{"compound": "(100) surface of HfF4 with one extra HfF4 unit", "system": "reaction Hf* + 4 F* + Al(CH3)3(g) → HfF3(CH3)(g) + AlF(CH3)2(g) at the added Hf atom (originally bonded to 6 F), 1.52 nm² supercell", "method": "rev-vdW-DF2//r²SCAN+rVV10", "remark": "r2SCAN+rVV10 missed its lab check on which materials etch", "energy of the overall reaction per atom removed [eV]": 1.49}
{"compound": "gas-phase ion-pair formation e⁻ + GeMe3(OMe) → GeMe2(OMe)⁺ + CH3⁻ + e⁻", "method": "r²SCAN-D4//ωB97X-D3(BJ)", "remark": "not checked against measurements", "thermochemical threshold E_th(0 K) [eV]": 9.64}
{"compound": "Al in place of one Si atom 2.7 Å below the Si-terminated hexagonal MoSi2(10-11) surface", "method": "r²SCAN+rVV10 on rescaled rev-vdW-DF2 geometries", "remark": "the same calculation in rev-vdW-DF2 missed its lab check on pure metals", "formation energy of substitutional Al on the Si site (referenced to the elemental solids) [eV]": 0.03, "ΔE_seg (this site minus the equivalent site at 4.5 Å depth) [eV]": -0.02}
{"compound": "interstitial H in amorphous InGaZnO4 of low density (5.24 g/cm³)", "system": "charge -1, as a hydroxyl whose O is bonded to Zn at 2.08 Å, Zn at 2.10 Å, In at 2.33 Å, with the next O 1.76 Å from H", "method": "r2SCAN meta-GGA", "remark": "a learned potential made the glass; this method's wavenumbers just missed their lab check", "harmonic O–H stretch wavenumber [cm^-1]": 3214, "r(O–H) [Å]": 0.991, "Bader atomic charge of H [e]": 0.61}
{"compound": "gaseous ZrBr3", "system": "name: zirconium tribromide", "method": "ωB97X-D3(BJ)", "Zr–Br interatomic distance (central atom to ligand) [Å]": 2.470, "angle Br-Zr-Br [degrees]": 120}
{"compound": "clean (111) surface of iridium", "system": "C atom (bonded to 3 H and C; C-C 1.53 Å) of intact adsorbed AlEt3, areal coverage of 0.98 per square nanometer", "method": "r²SCAN ΔSCF on r²SCAN+rVV10 geometries", "remark": "not checked against measurements; partly dissociated, with a bond stretched by over 18%", "core-level C 1s binding-energy shift (relative to C bonded to 3 H and C in gaseous AlEt3, after adding the adsorbate-free surface's work function) [eV]": -0.74, "initial-state part of the C 1s shift (relative to C bonded to 3 H and C in gaseous AlEt3, after adding the adsorbate-free surface's work function) [eV]": 1.01, "final-state (screening) part of the C 1s shift (relative to C bonded to 3 H and C in gaseous AlEt3, after adding the adsorbate-free surface's work function) [eV]": -1.75}
{"compound": "diamond cubic Si", "space_group": "Fd-3m", "system": "vacancy of Si next to interstitial F, in its lowest form at each charge", "method": "HSE06 hybrid DFT", "remark": "the spin is unsure", "lowest eigenvalue of the elastic dipole tensor in charge state -1, with the Fermi level at the VBM (positive for lattice expansion) [eV]": -4.1, "middle principal elastic dipole moment at charge -1, Fermi level at VBM (sign convention: positive expands the crystal) [eV]": -4.1, "largest principal elastic dipole component, q = -1, Fermi level referenced to and set at the VBM (positive sign for lattice dilation) [eV]": 6.1}
{"compound": "4H-SiC", "system": "Si_i, charge-state-specific ground-state geometry", "method": "r2SCAN meta-GGA", "remark": "not checked against measurements", "minimum principal component of the elastic dipole tensor for q = 0 (positive = expansive) [eV]": 8.8, "second-largest principal component of the elastic dipole tensor for charge state 0 (positive if the defect expands the lattice) [eV]": 17.6, "P_1 in the 0 charge state (elastic dipole principal values ordered P_1 ≥ P_2 ≥ P_3, positive for dilatation of the crystal) [eV]": 38.7}
{"compound": "Ge–Ge bond rupture on HF2⁻ attack in aqueous medium (germanium represented by the cluster GeH(GeH3)(OH)–GeH3)", "system": "extra explicit waters: 3, etchant: 1 M, mechanism: associative, path: alternative to the lowest found", "method": "r²SCAN-D4/SMD//B3LYP-D4", "remark": "this method missed its lab check; rough, as a constrained structure stands in for a saddle; ωB97M-V's barriers for Ge and SiGe are far above those from measured etch rates", "Δ‡G at 25 °C (greatest increase from the reactants or any preceding local minimum) [kJ/mol]": 118.4}
{"compound": "amorphous Al2O3 with 7.2 OH per nm²", "system": "Cl atom (bonded to Si; one of 2 alike) of intact adsorbed SiHCl3, coverage 0.90 per nm²", "method": "HSE06 ΔSCF on r²SCAN+rVV10 geometries", "remark": "its lab check passed, but had no case like this; one small patch, and a learned potential made the glass; the surface is metastable, as it has a lower form; at best metastable, as a reacted form is lower; a bond of the surface opens", "Cl 2p3/2 BE (vs. E_vac of the adsorbate-free surface, one-point calibration to experiment) [eV]": 204.84}
{"compound": "gas-phase reaction Al(CH2CHCH2)I2 → AlHI2 + CH2CCH2", "method": "ωB97M-V//PBE0-D3(BJ)", "remark": "not checked against measurements", "enthalpy of reaction at 298 K [kJ/mol]": 169.3}
{"compound": "gas-phase dissociative electron attachment e⁻ + SbMe2(NHMe) → SbMe2⁻ + NHMe", "method": "CCSD(T)//ωB97X-D3(BJ)", "remark": "not checked against measurements", "thermochemical threshold E_th(0 K) [eV]": 1.64}